Task: estimate the isotropic Eliashberg theory in r²SCAN result for Hf6RuSb2 (space group P-62m).
Answer: isotropic Eliashberg T$_{c}$ (r2SCAN) 3.0 K

Task: estimate the isotropic Eliashberg theory in r²SCAN result for NbGa$_{2}$Al (space group #139).
Answer: isotropic Eliashberg T$_{c}$ (r2SCAN) 0.0 K